compound & symmetry & case & theory & remark & result \\
\hline
SiO$_{2}$ on the polar planes of SiC (4H polytype, model 4) & - & Si atom (bonded to 4 C at 1.88 to 1.89 Å; 6.4 Å into the 4H-SiC from the interface at the C face (000-1) of 4H-SiC) in a stack & HSE06 ΔSCF & atoms' shifts narrowly missed their lab check; one small model of the interface; the frozen core made Si's shifts 12% too large in test molecules & Si 2p CLS vs. mean BE inside 4H-SiC 0.01 eV \\
the gas-phase dissociative ionization e⁻ + AlCp → Al⁺ + Cp + 2 e⁻ & - & - & PBE0-D3(BJ)//ωB97X-D3(BJ) & not checked against measurements & thermochemical threshold E$_{th}$(0 K) 10.06 eV \\
surface reaction Ti(C$_{2}$H$_{5}$)Cl$_{3}$* → Ti(C$_{2}$H$_{4}$)Cl$_{3}$* + H* on the Al-terminated γ-TiAl(110) surface & - & - & RPBE//rev-vdW-DF2 & this method puts whole depositions too far uphill & reaction energy with each species adsorbed separately 0.28 eV \\
gaseous Ir(NO) & - & name: nitrosyliridium & binary-encounter-Bethe (BEB) theory on Hartree-Fock orbitals with an ωB97M-V threshold & not checked against measurements; its ionization threshold is unsure; Hartree-Fock's electronic state may differ from DFT's & total electron impact ionisation cross-section at 70 eV 9.87 Å²; total electron impact ionisation cross-section at 100 eV 9.66 Å²; total electron impact ionisation cross-section at 200 eV 7.87 Å²; total electron impact ionisation cross-section at 500 eV 4.76 Å²; total electron impact ionisation cross-section at 1000 eV 2.92 Å² \\
dissociative electron attachment to gas-phase Te(OH) giving Te⁻ + OH & - & - & r2SCAN-D4//ωB97X-D3(BJ) & not checked against measurements & thermochemical threshold E$_{th}$(0 K) 0.67 eV \\
Ta2 Te3 & C2/m, no. 12 & r²SCAN geometry, b < c < a setting & r2SCAN + spin-orbit coupling + Boltzmann transport with a constant relaxation time & the same calculation in r2SCAN missed its lab check on Hall coefficients for a constant mean free path; without dispersion, so weakly bound layers or chains may lie too far apart; so anisotropic that a polycrystal's value can lie far from the mean & ordinary R$_{H}$ at 295 K (low-field limit, directional average, negative if electron-like) -14.1 ×10⁻¹⁰ m³/C \\
Zr-doped rutile TiO$_{2}$ (5 Zr replacing Ti in 8 formula units) & - & one quasi-random cell, stress-free, space group Imm2 & DD-PBE0 on r2SCAN+rVV10 geometries & not checked against measurements & computed bandgap energy 4.2 eV \\
TaCl$_{2}$Br$_{2}$⁻ formation by electron attachment to gas-phase TaCl$_{3}$Br$_{2}$ with loss of a neutral chlorine atom & - & - & B2GP-PLYP-D3(BJ)//ωB97X-D3(BJ) & not checked against measurements & thermochemical threshold E$_{th}$(0 K) 1.84 eV \\
gas-phase reaction HfCp2Cl2 + SiF(OH)(OSiH3)2 → Hf(OSiF(OSiH3)2)Cp2Cl + HCl & - & second reactant: a molecular model of a silanol beside a fluoride; surface modeled: silica & ωB97X-D3(BJ) & - & entropy of activation at 298 K with respect to the free reactants (singlet channel, 1 bar standard state) -236.5 J/(mol K); zero-point energy correction to the activation enthalpy from separated reactants (singlet pathway) -1.2 kJ mol⁻¹ \\
the aqueous cleavage of the Si-O bond of SiF2-O in the ring SiF2O(SiH2O) (a cluster model of strained SiO2) by OH⁻ & - & 3 further explicit waters, etchant at 1 mol/L, associative path & PBE0-D3(BJ)/SMD//B3LYP-D4 & this method missed its lab check; no saddle was found, so a constrained structure stands in for it; in ωB97M-V/SMD it lies below a neighboring minimum, so is no barrier from that side & relative Gibbs energy of TS1 (Si-O bond forming and H transfer, 25 °C, separated reactants taken as zero) 36.2 kJ mol⁻¹ \\
Ag2 Ca1 Ge2 & I4/mmm, no. 139 & - & RPBE & not checked against measurements & electron-phonon coupling constant λ 0.342; λ$_{tr}$ along the a axis 0.336; λ$_{tr}$ along the c axis 0.309; logarithmic average phonon frequency ω$_{log}$ 11.1 meV \\
the aqueous cleavage of the Si-N bond of Si(OH)3-N(SiH3)2 (a cluster model of silicon nitride) by water (helped by H3PO4) & - & 3 further explicit waters, etchant at 1 mol/L, associative path & ωB97M-V/C-PCM//B3LYP-D4 & this method missed its lab check; the change with temperature is unreliable; ωB97M-V's Si-N barriers are far below those from measured etch rates & log10(k$_{Eyring}$/s⁻¹) per bond at 80 °C with 1 mol/L etchant 0.0; log10(k$_{Eyring}$/s⁻¹) per bond at 160 °C with 1 mol/L etchant 0.3 \\